Simulation summary

crystal & symmetry & method & ⟨d_NN⟩ (Pb site, 4-fold coordination) [angstrom] \\
\hline
PbSi2N4 & P2_1/m & r2SCAN & 2.113 \\